Simulation summary

We ran PBE0-D3(BJ) on gaseous SiCl2(OMe2) and found that its magnitude of the dipole moment is 5.27 D, its HOMO energy level is -6.57 eV, its theoretical HOMO–LUMO gap is 5.90 eV, its zero-point correction is 224.4 kJ mol⁻¹, its molar entropy under standard conditions of pressure, 298 K is 396 J/(mol K) and its harmonic vibrational frequency of the most intense IR band is 455 1/cm.
When a Ga atom (bonded to 4 O; 3.58 Å from the defect) at an O vacancy (charge 0; the missing O was bonded to 1 Ga and 2 Zn; nearest metals Ga at 1.6 Å, Zn at 1.7 Å, Zn at 1.8 Å, In at 3.0 Å and Ga at 3.4 Å) in In-Ga-Zn oxide (amorphous, 5:1:3 metal atomic ratio) is calculated with HSE06 on r2SCAN geometries (remark: such values missed their lab check; a learned potential made the glass), the gallium-71 quadrupolar coupling C_Q is 17.1 MHz.
We ran LAK on r2SCAN geometries on an O atom (bonded to 3 In at 2.04 to 2.08 Å) in amorphous In2O3 (defect-free, quenched sample 3) (remark: such values missed their lab check; a learned potential made the glass) and found that its ¹⁷O C_Q is 5.25 MHz.
When a Ga atom (bonded to 5 O; 2.37 Å from the defect) at interstitial H (charge -1; as a hydroxyl; nearest metals Ga at 2.4 Å, Ga at 2.4 Å, Ga at 2.5 Å, Ga at 2.5 Å and Ga at 2.6 Å) in amorphous Ga-Zn oxide (Ga:Zn = 2:1) is calculated with LAK on r2SCAN geometries (remark: such values missed their lab check; a learned potential made the glass; metals trap two of the electrons, and in HSE06 such forms are almost never as stable as charge +1), the gallium-71 quadrupolar coupling C_Q is -11.0 MHz.
We ran PBEsol + Kubo-Greenwood on Al randomly substituted for Nb in Al3Nb (space group I4/mmm) (D0₂₂-type, defect concentration 12% on the niobium sublattice, 3.1 per 100 sites overall, no phonons, direction-averaged) (remark: not checked against measurements; may be somewhat high, as the method gives the perfect crystal a resistivity too; the host has few or slow carriers, so it may be off severalfold) and found that its residual resistivity ρ0 is 281 μΩ·cm and its residual resistivity per unit defect concentration is 90 μΩ cm per % of sites.
When an antiparallel bilayer of H-MoTe2 in AbA CbC stacking (bottom-up stacking notation, uppercase anions) is calculated with HSE06-D3(BJ) on r2SCAN+rVV10 geometries (remark: not checked against measurements; sensitive to the layer spacing, which this method didn't relax), the total energy referenced to the AbA BaB-stacked structure is 68.24 meV per unit cell.
We ran RPBE//rev-vdW-DF2 on the reaction Ni(acac)2* → Ni(acac)* + acac* on Si-terminated NiSi2(111) (acac: acetylacetonate) (remark: no saddle, and the path may rise further) and found that its energy of the highest point on the proposed path relative to the gas-phase reactant is 0.70 eV.
We ran DD-RSH-CAM on a Ti-for-Al substitution in zinc-blende AlAs and found that its dNN(Ti–As) at q = +1 is 2.46 Å, its Ti off-site displacement, q = +1 is 0.08 Å, its dNN(Ti–As) at q = -1 is 2.55 Å and its Ti off-site displacement, q = -1 is 0.01 Å.
When polar orthorhombic (Pca21) Hf0.5Zr0.5O2 with Ce on 3.12% of the cation sites (0 GPa, Zr16Hf15CeO64 quasirandom supercell, single configuration, single domain, 1-axis on the long axis, 3-axis on the polarization vector as defined from cubic fluorite) is calculated with PBEsol (remark: not checked against measurements), the C44 is 85 GPa, the C55 is 86 GPa and the C66 is 123 GPa.
When cubic Laves phase Au2Na (r2SCAN-relaxed structure) is calculated with r2SCAN, the ρ₀ × λ, isotropic constant electron mean free path is 15.3 ×10⁻¹⁶ Ω m².
We ran r2SCAN on Pd hopping between interstitial positions in ferroelectric orthorhombic HfO2 (path: the lowest for long-range travel along one line, charge +2) (remark: a rival form or path lies close; not checked against measurements) and found that its migration barrier at a hydrostatic volumetric strain of -1.5% is 2.220 eV, its migration barrier at a hydrostatic volumetric strain of +1.5% is 1.990 eV, its Em at -2% biaxial (001) in-plane strain is 2.266 eV, its Em at +2% biaxial (001) in-plane strain is 1.998 eV, its migration barrier Em, uniaxially stressed along [100] to -1% strain is 2.143 eV and its migration barrier Em, uniaxially stressed along [100] to +1% strain is 2.076 eV.
We ran r2SCAN+rVV10 on a 4-layer stack of BN in Ab Ca Bc Cb stacking (sites lettered from the bottom, anions in capitals) (remark: not checked against measurements) and found that its theoretical band gap Eg is 4.82 eV.
We ran PBE0-D3(BJ)/SMD//B3LYP-D4 on the rupture of the Y–O linkage of Y(OH)2(H2O)–OSi(OH)3 (a molecular model of yttrium silicate) on reaction with HCl in water (1 M pre-complexed etchant, +3 explicit H2O, new metal-ligand bond forms first) (remark: this method missed its lab check; the metal has fewer neighbors than in many solids, so may react far more easily than its film; the metal may hold too few waters; ωB97M-V's barriers on metals are below measured ones; forms with a further bridge, which can be much lower, were left out) and found that its ΔG‡(25 °C, largest rise from reactants or any earlier minimum) is 36.6 kJ mol⁻¹ and its common logarithm of the transition-state theory (TST) rate per bond per second with 1 molar pre-associated etchant at 25 °C is 6.4.
When the band of the antisymmetric N-C stretch of CH3 bonded to N (mixed with the skeletal bend at Hf bonded to Ge and three N; rock of CH3 bonded to N; 3 modes per cell) at the reacting site after the step Ge-H* + Hf(NMe2)4 → Ge-Hf(NMe2)3* + HNMe2 on H/Ge(100)-(2×1) at 1 ML coverage (one H on each dimerized Ge) (1.3 nm² supercell) is calculated with PBEsol (remark: the product may have lower forms), the ⟨d⟩ of the stretching bonds is 1.444 Å.
When the Ru + Ag system (two neutral atoms in free space) (lowest-energy electronic state found) is calculated with scalar-relativistic r2SCAN, the highest occupied orbital eigenvalue εH at 0.8 Å is -4.58 eV, the highest occupied orbital eigenvalue εH at 0.9 Å is -4.78 eV, the highest occupied orbital eigenvalue εH at 1 Å is -4.99 eV, the highest occupied orbital eigenvalue εH at 1.1 Å is -5.08 eV, the highest occupied orbital eigenvalue εH at 1.2 Å is -4.70 eV and the highest occupied orbital eigenvalue εH at 1.3 Å is -4.35 eV.
When a Si vacancy neighboring an O vacancy in zircon-type HfO4Si (most stable configuration of each charge state) is calculated with HSE06 (remark: the supercell may bias an open shell's anisotropy; not checked against measurements), the strain derivative of the defect formation energy, dE_f/dε, for biaxial tension in the (001) plane, q = -3, EF at the VBM is -93 meV/%, the dE_f/dε for uniaxial stress ∥ [100] (ε > 0 in tension, q = -3, EF = E_VBM, min. over orientations) is -45 meV/% and the upper limit over orientations of the formation energy vs. tensile strain slope, uniaxial stress along [100], charge -3, Fermi energy at the valence band edge is -43 meV/%.
When the reaction N-H* + benzaldehyde → N-(benzaldehyde·H)* on amorphous Si3N4 surface with 4.3 NH2 nm⁻² and 4.3 NH nm⁻² (1.16 nm² surface unit cell) is calculated with rev-vdW-DF2//r2SCAN+rVV10 (remark: not checked against measurements; its edge-sharing tetrahedra may be unusually reactive; one patch of a glass that a learned potential made; the slab has a lower form), the ΔE, separated reactants → adsorbed products is -0.88 eV.
We ran r2SCAN-D4//ωB97X-D3(BJ) on the gas-phase abstraction pathway from SiHF3 + H to SiF3 + H2 (remark: the same calculation in ωB97M-V missed its lab check on activation energies) and found that its Δ‡H at 298 K (doublet PES, referenced to separated reactants) is 2.1 kJ mol⁻¹.
We ran ωB97X-D3(BJ) on gaseous SiF2(NH2)2⁺ (doublet, cation of: diaminodifluorosilane) and found that its q_Hirshfeld(Si) is 0.71 e, its Hirshfeld charge on each F atom is -0.13 e, its q_Hirshfeld per amido ligand is 0.28 e, its Hirshfeld spin population on the Si atom is 0.02, its Hirshfeld spin density on each fluorine atom is 0.00 and its Hirshfeld α − β electron population on each amido ligand is 0.49.
We ran r2SCAN+rVV10 on the reaction Si-F + H2O → Si-OH + HF of one molecule with one Si-F bond in fluorinated silicate glass (SiOF) containing 7 at.% F (Si36F8O68 cell) (at one 1.58 Å bond picked for a low product, with the attacked Si bonded to 1 F and 3 O, and the leaving F to 1 Si, with the molecule beside it, before it reacts) (remark: the glass is a bond-switching model) and found that its distance between the attacked Si and the leaving F is 1.59 Å, its distance from the molecule-derived O to the attacked Si site is 4.73 Å, its distance of the transferred hydrogen atom from the molecule's oxygen atom is 0.97 Å and its distance of the transferred hydrogen atom from the leaving fluorine atom is 3.63 Å.
We ran r2SCAN on a Zn atom (bonded to 4 O; 3.29 Å from the defect) at interstitial H (charge +1; as a hydroxyl; nearest metals Ga at 2.4 Å, Zn at 2.6 Å, Zn at 2.8 Å, Ga at 2.8 Å and In at 3.0 Å) in amorphous In-Ga-Zn oxide (In:Ga:Zn = 1:1:2) (remark: not checked against measurements; a learned potential made the glass; without the cell's charged background, about 0.2 eV higher per unit of positive charge; with the core hole its sign may differ) and found that its initial-state Zn 1s core-level binding energy shift relative to the Zn average in the defect-free film is 0.01 eV and its initial-state ΔBE(Zn 1s) vs. the same atom without the defect is 0.07 eV.
When N trapped at a vacancy of Ta in TaC (space group Fm-3m) (N next to 5 Ta, host C displaced off the lattice sites, including the vacancy's formation, N taken from NH3 with release of H2, removed Ta referred to the pure element) is calculated with r2SCAN+rVV10 on rescaled r2SCAN geometries (remark: not checked against measurements), the E_sol (no ZPE) is 5.59 eV and the solution energy with zero-point vibrational energy (ZPVE) evaluated at the r2SCAN level is 5.15 eV.
When an O atom (bonded to 2 In, 1 Ga and 1 Zn; to 1 In, 1 Ga and 1 Zn without the defect; 2.55 Å from the defect) at interstitial H (charge -1; as H on metal; nearest metals In at 1.9 Å, In at 2.0 Å, Zn at 2.5 Å, Ga at 2.7 Å and Zn at 3.1 Å) in In-Ga-Zn oxide (amorphous, 2:2:1 metal atomic ratio) is calculated with HSE06 on r2SCAN geometries (remark: such values missed their lab check; a learned potential made the glass; usually not the lowest form at this charge; includes a lasting rearrangement of the glass), the ¹⁷O C_Q is -2.38 MHz.
When a Ga atom (with a share of the trapped electrons; neighbours O at 1.84, 1.85 and 1.87 Å; nearest metal In at 2.70 Å; 1.59 Å from the defect) at an O vacancy (charge 0; the missing O was bonded to 2 In and 1 Ga; nearest metals Ga at 1.6 Å, In at 1.7 Å, In at 2.2 Å, Zn at 2.7 Å and Ga at 2.7 Å) in In-Ga-Zn oxide (amorphous, 1:3:2 metal atomic ratio) is calculated with r2SCAN ΔSCF (remark: not checked against measurements; a learned potential made the glass), the Ga 2p BE shift vs. mean Ga BE of the defect-free film is -0.58 eV.
When an O atom (bonded to 2 In and 2 Ga; 3.56 Å from the defect) at interstitial H (charge +1; as a hydroxyl; nearest metals In at 2.6 Å, In at 2.8 Å, Ga at 2.8 Å, In at 2.9 Å and Ga at 3.1 Å) in In-Ga-Zn oxide (amorphous, 2:1:1 metal atomic ratio) is calculated with LAK on r2SCAN geometries (remark: such values missed their lab check; a learned potential made the glass), the ¹⁷O C_Q is -3.04 MHz.
When monoclinic ZrO2, space group P21/c, with Si substituted on 18.8% of the cation sublattice (relaxed lattice parameters and positions (zero stress), one Zr26Si6O64 SQS, no configurational averaging) is calculated with r2SCAN+rVV10 (remark: not checked against measurements; the monoclinic phase is strongly distorted; a more distorted form of the stress-free monoclinic phase is lower), the theoretical band gap Eg (counting any defect levels) is 3.79 eV.
When the reaction cyclo[CH2CH2CH2CH2CHCH]* → cyclo[CH2CH2CH2CHCHCH]* + H* on Si-terminated tetragonal WSi2(112) is calculated with rev-vdW-DF2, the C-H bond length in the transition state (breaking bond) is 1.32 Å, the modulus of the imaginary harmonic frequency of the transition structure on a rigid slab is 454 1/cm, the net Bader charge of the adsorbate at the transition state is -0.60 e and the ZPE(TS) − ZPE(reactant state) is -0.18 eV.
When a substitutional Br atom in the top layer of Ru(0001) (Br does not stay on-site when relaxed) is calculated with rev-vdW-DF2, the z(Br) − z(top atoms of clean surface) is 1.75 Å, the off-center displacement of Br is 2.14 Å, the shortest d(Br–Ru) is 2.51 Å, the Bader effective charge of Br is -0.33 e and the Δr_max (host atoms) is 0.09 Å.
We ran HSE06-D3(BJ) on r2SCAN+rVV10 geometries on one HF molecule on free-standing monolayer 1H-MoS2 with one S vacancy in the upper face (in its physisorption well on the upper side) and found that its theoretical Γ-point band gap (80-atom sheet supercell) is 1.72 eV.
We ran CCSD(T)//ωB97X-D3(BJ) on the gas-phase reaction RuOF4 + N2H4 → RuO(NH2NH)F3 + HF (remark: the same calculation in ωB97M-V missed its lab check on activation energies; its basis overbinds saddles with such heavy atoms, so the barrier is probably too low) and found that its ΔH‡(298 K) relative to separated reactants on the singlet surface is -77.0 kJ mol⁻¹.
We ran ωB97M-V/C-PCM//B3LYP-D4 on the aqueous cleavage of the Si-N bond of SiF3-NH2 (a cluster model of silicon nitride) by HF with H3O⁺ (3 further explicit waters, etchant at 1 mol/L, its parts already together, a second alternative to the lowest path found, associative path) (remark: this method missed its lab check; rough, as a constrained structure stands in for a saddle; ωB97M-V's Si-N barriers are far below those from measured etch rates) and found that its ΔG‡(25 °C, largest rise from reactants or any earlier minimum) is 72.2 kJ mol⁻¹.
When the third intermediate in the aqueous cleavage of the Si-N bond of SiF3-N(SiH3)2 (a cluster model of silicon nitride) by HF2⁻ with NH4⁺ (3 further explicit waters, etchant at 1 mol/L, its parts already together, associative path; at this point: adduct) is calculated with B3LYP-D4/C-PCM, the Si-N bond distance (bond to the leaving group) is 1.998 Å.